Calculated properties

According to PBEsol+DMFT, Mn3FeCo4 (space group Pmmm) has a largest long-lived d-shell local moment in the paramagnetic state of 3.164 μB and a maximum short-time (τ = 0) d-shell moment of 3.414 μB.
According to PBEsol+DMFT, C54 TiGe2 (space group Fddd) has a largest long-lived d-shell local moment in the paramagnetic state of 0.084 μB, a maximum short-time (τ = 0) d-shell moment of 1.637 μB and a quasiparticle mass enhancement of 1.115.
According to PBEsol+DMFT, Hf3CrN4 (space group R-3m) has a largest long-lived d-shell local moment in the paramagnetic state of 1.800 μB and a maximum short-time (τ = 0) d-shell moment of 2.361 μB.
At the PBEsol+DMFT level, VFe2Sn3 (space group Cmmm) shows a largest long-lived d-shell local moment in the paramagnetic state of 1.823 μB and a maximum short-time (τ = 0) d-shell moment of 2.321 μB.